First-principles data

Formula; Space group; Case; Theory; Remark; Formation energy [eV]
Hf4Ru7Si6; Im-3m; neutral vacancy on the Hf sublattice, 34-atom cell, from the pure elements; HSE06; doubtful: it includes the strain energy of another functional's geometry; 5.62